HSE06 on r2SCAN+rVV10 geometries gives a Pca2_1 ZrO2 (001) slab in vacuum (6 cation layers) (P ∥ c, Cl⁻(ads) on the P+ face and H⁺(ads) on the P− face, 1 of each per 27 Å² cell) (remark: not checked against measurements; sensitive to the arrangement of H; the k-mesh can miss a band edge) an ionisation energy of the positively polarised face of 7.53 eV, a VBM depth below the vacuum level of the negative polar face of 7.20 eV, an EA of the positively polarized surface of 3.06 eV, an E_vac − E_CBM at the negative polar face of 2.73 eV and a calculated band gap (counting any surface states) of 4.47 eV.
one-shot HSE06 on r2SCAN+rVV10 orbitals and geometries gives a Pca2_1 HfO2 (001) slab in vacuum (6 cation layers) (polar axis ∥ c, biaxial strain ε = -3%, 1 × (OH⁻ on the +P face, H⁺ on the −P face) added per 25 Å² surface cell) (remark: not checked against measurements; sensitive to the arrangement of H; the k-mesh can miss a band edge) an ionisation energy of the positively polarised face of 6.91 eV, a VBM depth below the vacuum level of the negative polar face of 7.49 eV, an EA of the positively polarized surface of 2.29 eV, an E_vac − E_CBM at the negative polar face of 2.87 eV and a calculated band gap (counting any surface states) of 4.62 eV.
HSE06 on r2SCAN+rVV10 geometries predicts that a free-standing (010) film of 6 cation layers cut from polar orthorhombic (Pca21) Hf0.5Zr0.5O2 (polar axis c, Hf and Zr in alternate planes, with 2 HF taken up on each face per 27 Å² cell) (remark: not checked against measurements; sensitive to the arrangement of H; the k-mesh can miss a band edge) has an ionisation energy I (mean of top and bottom faces) of 8.84 eV, an electron affinity averaged over both surfaces of 3.07 eV and a calculated band gap (counting any surface states) of 5.77 eV.